First-principles data

compound, symmetry, system, method, remark, result
wurtzite AlN with Sr on 4.17% of the cation sites and Zr on 4.17% of the cation sites, -, "stress-free, one quasi-random Al44Sr2Zr2N48 cell, uniform polarization reversal through the layered hexagonal structure", r2SCAN+rVV10, -, average anion displacement relative to the cations 1.166 Å; effective charge per anion over the polarisation reversal path -2.98 e
4H-SiC, P63mc, "Mg on Si's site next to N on C's site, in its lowest form at each charge", HSE, not checked against measurements, "lowest principal elastic dipole moment at charge 0 (positive sign: defect expands the lattice) 2.4 eV; intermediate eigenvalue of the elastic dipole tensor in charge state 0 (positive for lattice expansion) 5.7 eV; P_1 in the 0 charge state (elastic dipole principal values ordered P_1 ≥ P_2 ≥ P_3, positive for dilatation of the crystal) 10.5 eV"